r²SCAN gives H at the Ir/SiO₂ coincidence phase boundary, (111) plane of Ir against the O-terminated (0001) plane of α-quartz SiO₂ (solute in place of Ir, 0.4 Å away from the interface plane, areal density one solute per 0.83 nm², 13:4 cell matching, rotation angle 13.9°, SiO₂ in-plane strains of -0.4% and -0.4%) (remark: not checked against measurements; an idealized interface, with no sites tried inside the SiO2; the partner has distorted; the solute relaxes over 1 Å off that site) a segregation energy from an interstitial site in bulk Ir (negative if bound) of -1.17 eV.

RPBE gives C at the Σ5 symmetric tilt grain boundary on the (310) plane with [001] tilt axis in fcc Ir (A = 0.94 nm² per solute) (remark: the same calculation in r2SCAN missed its lab check) a segregation energy from an interstitial site in bulk Ir (negative if bound) (most stable site) of -1.70 eV.

GGA-PBEsol gives N impurity at the coincidence interface of (111)-oriented Ir and (0001)-oriented Ti (one impurity atom per 1.02 nm², near-coincidence match of 16:13 surface cells, in-plane rotation 13.9°, misfit accommodated by straining the titanium 2.7% and 2.7%) (remark: not checked against measurements; an idealized interface, with no sites tried inside the Ti; the interface's composition is only metastable; a lower structure may exist) a segregation energy from an interstitial site in bulk Ir (negative if bound) (most stable site) of -4.98 eV.

rev-vdW-DF2 predicts that interfacial H in the Ir(111)/two-layer graphene coincidence supercell (area per solute 0.83 nm², commensurate at 13:16 surface cells, twist angle of 13.9°, in-plane strains of -0.5% and -0.5% in the graphene) (remark: not checked against measurements; an idealized interface, with no sites tried inside the graphene) has a segregation energy from an interstitial site in bulk Ir (negative if bound) (most stable site) of -1.38 eV.

RPBE gives N at the coincidence interface of Ir(111) with N-terminated WC-type TaN(0001) (one solute atom per 1.02 nm², with TaN strained 2.7% and 2.7% to fit a 16:13 surface-cell match at 13.9° rotation) (remark: not checked against measurements; an idealized interface, with no sites tried inside the TaN) a segregation energy from an interstitial site in bulk Ir (negative if bound) (most stable site) of -1.33 eV.

r²SCAN gives B segregant at the Ti-terminated Ir(111)/TiN(111) coincidence interface (one solute atom per 1.02 nm², with TiN strained 0.8% and 0.8% to fit a 16:13 surface-cell match at 13.9° rotation) (remark: not checked against measurements; an idealized interface, with no sites tried inside the TiN) a segregation energy from an interstitial site in bulk Ir (negative if bound) (most stable site) of -0.84 eV.